Computed values

compound  space group  system  functional  remark  result
Cs₃ScV₂O₈  P3̄m1, no. 164  neutral Cs-site vacancy (v(Cs)) (12-fold site), 28-atom cell  PBE  -  calculated largest gap near EF 3.057 eV; calculated energy gap between occupied and unoccupied states 0.000 eV
TiSnO4  I-4m2  (100) surface, 5.7 Å film  LDA  -  avg. NN distance rNN 1.903 angstrom; height difference between the highest and lowest nuclei in the film 5.050 angstrom; minimum atomic pair distance r_min 1.759 angstrom
CoTiO3  R-3  (0001) surface, 4.6 Å film  PBEsol  -  workfunction 5.33 eV
Ti₅C₂N₃  C2/m, no. 12  (100) facet, 13.4 Å film  optB88-vdW  doubtful: the k-mesh, or the interpolation on it, may be too coarse  mean density of states in a window of roughly ±0.2 eV centred on EF 0.321 states/eV per atom
Mo2S2SeTe  P3m1  neutral S vacancy (site 1 of 2), 24-atom cell  HSE06  doubtful  total magnetic moment per cell 0.500 μ_B; largest atomic spin magnetic moment 0.157 μ_B
HfSnS₂Te₂  P3m1, no. 156  Bi dopant on a Sn site (Bi(Sn)), under -0.5% of biaxial strain in the (0001) plane, 1 in 4  PBE+D3(BJ)  -  mean density of states in a window of roughly ±0.4 eV centred on EF 0.297 states/eV per atom
Bi2Sb4Te9  C2/m  -  PET-OMAD-S+D3(BJ) (machine-learned potential)  -  modulus of rigidity (Hill average) 19.81 GPa; modulus of elasticity (Hill average) 51.87 GPa
SnGeSe₂  Pmc2₁, no. 26  2D sheet, 2 layers  SCAN  doubtful  ionization potential 4.97 eV